Calculated properties

Formula, Space group, Method, Computed band gap [eV]
PtBr2F2, #14, rev-vdW-DF2, 1.19